{"formula": "(101) surface of α-cristobalite SiO2 with 4.9 Q³ silanols/nm²", "case": "band of the bend of CH bonded to two C and Ir (mixed with the C-C stretch of CH2 bonded to two C; the 5th highest in wavenumber of 8 such; 2 modes per cell) at the reacting site after the step O-H* + Ir(EtCp)(cod) → O-Ir(cod)* + EtCpH (cod = 1,5-cyclooctadiene), cell area 1.6 nm²", "xc": "DFT-PBEsol", "remark": "not checked against measurements; another conformer than in r2SCAN+rVV10; the product may have lower forms; rough, from few k-points", "infrared intensity (per cell, summed over both in-plane directions) [km/mol]": 14}